Simulation summary

## InB₂P₂Sb (P3m1, no. 156)
HSE06 hybrid DFT results
remark: without LO-TO splitting
highest Γ-point phonon frequency: 719 cm⁻¹